- lithium hexafluorohafnate (P-31m): hybrid DFT (HSE06) calculated least direct gap 10.03 eV
- EuCu2Si2 (I4/mmm): DFT (r2SCAN) shear modulus 67.6 GPa, Young's modulus 166 GPa
- 1T-LiTiS2 (P-3m1): DFT (r2SCAN) largest atomic moment 0.67 μB, magnetisation 0.16 T, size of the spin polarisation at Fermi level 37 %, lead of parallel spins over the best other order 3 meV per magnetic atom
- Cr2IrB2 (Cmmm): DFT (r2SCAN) volume 10.0 Å³ per atom
- CaZnGa (P63/mmc): DFT (r2SCAN) shear modulus 38 GPa, Young's modulus 91 GPa
- PdPtAg2Cd4 (P4/mmm): r²SCAN+rVV10 volume 17.5 Å³ per atom
- ytterbium orthovanadate (Cmcm): the free ion's multiplets free f ion's effective moment at 300 K 4.5 μB
- Na2PdS6 (I4/m): hybrid DFT (HSE06) calculated band gap 1.80 eV